Computed values

When SiH2Cl2* → SiHCl2* + H* on Ir(111) is calculated with harmonic transition-state theory on r2SCAN+rVV10//rev-vdW-DF2 (remark: the same calculation in rev-vdW-DF2 missed its lab check on barriers; it probably has a faster way to split; no saddle, as the path falls straight to the products; a reactant or product has no intact minimum), the log10(k_rev/s⁻¹) at 300 °C, per site at unit coverages is 3.0.
We ran harmonic transition-state theory on RPBE//rev-vdW-DF2 on the reaction SiClF3* → SiF3* + Cl* on Ni/Si-terminated NiSi(111) and found that its log10(k_rev/s⁻¹) at 300 °C, per site at unit coverages is -3.7 and its common logarithm of the reaction probability per molecule striking the surface from the gas at 300 °C is -11.2.
When the reaction Si3H8* → SiH3SiH2* + SiH3* on Si-terminated C49-TiSi2(021) (axes a < c < b) is calculated with harmonic transition-state theory on optB88-vdW//rev-vdW-DF2 (remark: the same calculation in rev-vdW-DF2 missed its lab check on barriers; further bonds break past the saddle), the log10(k_rev/s⁻¹) at 300 °C, per site at unit coverages is 2.6 and the common logarithm of the reaction probability per molecule striking the surface from the gas at 300 °C is -0.1.
When Ir(CH2CHCH2)2(a) → Ir(CH2CHCH2)(a) + CH2CHCH2(a), IrAl(110), Al/Ir termination is calculated with harmonic transition-state theory on RPBE//rev-vdW-DF2 (remark: no saddle, and the path may rise further), the log10(k_rev/s⁻¹) at 300 °C, per site at unit coverages is 4.6.
We ran harmonic transition-state theory on rev-vdW-DF2 on H2* → 2 H* on EtCp/Ru(0001) at 1.3 EtCp nm⁻² (1.59 nm² cell) (remark: this method missed its lab check on clean surfaces' barriers) and found that its log10(k_rev/s⁻¹) at 300 °C, per site at unit coverages is 8.2 and its log10 of the reactive sticking coefficient at 300 °C, neglecting site blocking by the layer is 0.0.
We ran harmonic transition-state theory on RPBE//rev-vdW-DF2 on the reaction Al(CH3)3* + ScCl3* → Al(CH3)3Cl* + ScCl2* on the Al/Sc-terminated Al3Sc(111) surface (remark: an adsorbate has partly split; a lower minimum than the products' lies just after the saddle; only an estimate, as no saddle converged) and found that its log10(k_rev/s⁻¹) at 300 °C, per site at unit coverages is 10.7.
When *SiClI2 → *SiI2 + *Cl on t-MoSi2(112) (tetragonal phase, Si-terminated) is calculated with harmonic transition-state theory on RPBE//rev-vdW-DF2 (remark: a pose with a barely broken bond is lower; the saddle is mainly another motion than the bond's breaking), the log10(k_rev/s⁻¹) at 300 °C, per site at unit coverages is 5.1.
When Al(CH3)Br2* → AlBr2* + CH3* on W(110) is calculated with harmonic transition-state theory on RPBE//rev-vdW-DF2 (remark: a bond is so stretched that an adsorbate may be little more than its pieces; only an estimate, as no saddle converged; a reactant or product has no intact minimum), the log10(k_rev/s⁻¹) at 300 °C, per site at unit coverages is -4.2.
When the reaction RhO(EtCp)* → RhO* + (EtCp)* on Rh(211) is calculated with harmonic transition-state theory on RPBE//rev-vdW-DF2 (remark: the saddle has no imaginary mode on a rigid slab; the barrier may be far too high, as the path may not begin at the reactant's lowest pose), the log10(k_rev/s⁻¹) at 300 °C, per site at unit coverages is 8.8.
We ran harmonic transition-state theory on r2SCAN+rVV10//rev-vdW-DF2 on Al(CH3)2Cl* → Al(CH3)2* + Cl* on Ni(111) (remark: the same calculation in rev-vdW-DF2 missed its lab check on barriers; the path may not begin at the reactant's pose; it probably has a faster way to split) and found that its log10(k_rev/s⁻¹) at 300 °C, per site at unit coverages is 11.1 and its common logarithm of the reaction probability per molecule striking the surface from the gas at 300 °C is 0.0.
We ran harmonic transition-state theory on optB88-vdW//rev-vdW-DF2 on the reaction Al(C2H5)3* + RhF6* → Al(C2H5)3F* + RhF5* on the Al/Rh-terminated RhAl(110) surface (remark: the same calculation in rev-vdW-DF2 missed its lab check on barriers; a bond is so stretched that an adsorbate may be little more than its pieces; the saddle is mainly another motion than the bond's breaking; further bonds break past the saddle) and found that its log10(k_rev/s⁻¹) at 300 °C, per site at unit coverages is -20.2.
When Al/Ni-terminated NiAl(110): Al(Me-amd)Cl2* -> AlCl2* + Me-amd* (Me-amd: N,N'-dimethylacetamidinate) is calculated with harmonic transition-state theory on RPBE//rev-vdW-DF2, the log10(k_rev/s⁻¹) at 300 °C, per site at unit coverages is 8.3 and the common logarithm of the reaction probability per molecule striking the surface from the gas at 300 °C is -13.8.
We ran harmonic transition-state theory on rev-vdW-DF2 on the reaction SiClI2* → SiI2* + Cl* on Si-terminated MnP-type RhSi(011) (axes b < a < c) (remark: this method missed its lab check on barriers; a reactant or product has no intact minimum) and found that its log10(k_rev/s⁻¹) at 300 °C, per site at unit coverages is 5.6.
We ran harmonic transition-state theory on RPBE//rev-vdW-DF2 on the reaction CCCC* → CCC* + C* on Si-terminated NbSi2(10-12) (remark: the surface itself rearranges; a lower minimum than the products' lies just after the saddle) and found that its log10(k_rev/s⁻¹) at 300 °C, per site at unit coverages is 3.2.
When the reaction Co(iPr-dad)2* → Co(iPr-dad)* + iPr-dad* on Si-terminated CoSi2(111) (iPr-dad: 1,4-diisopropyl-1,4-diazabutadiene) is calculated with harmonic transition-state theory on RPBE//rev-vdW-DF2 (remark: DFT didn't follow the whole path), the log10(k_rev/s⁻¹) at 300 °C, per site at unit coverages is -5.9 and the common logarithm of the reaction probability per molecule striking the surface from the gas at 300 °C is -15.3.
When C2H2* → CHC* + H* on the Al-terminated θ-CuAl2(001) surface is calculated with harmonic transition-state theory on r2SCAN+rVV10//rev-vdW-DF2 (remark: the same calculation in rev-vdW-DF2 missed its lab check on barriers; the surface itself rearranges), the log10(k_rev/s⁻¹) at 300 °C, per site at unit coverages is 8.4.